According to r2SCAN0, monoclinic PdTlRbF3Br (Pm, #6) has a Rb2PdF3Br–Tl2PdF3Br mixing energy (Amm2 endmembers as reference) of -0.095 meV per atom.